Computed values

Sc3Ru (Immm); DFT-r2SCAN; E_form: -0.35 eV atom⁻¹
orthorhombic BeBaS2 (Ama2, orthorhombic); DFT-r2SCAN; E_form: -1.75 eV atom⁻¹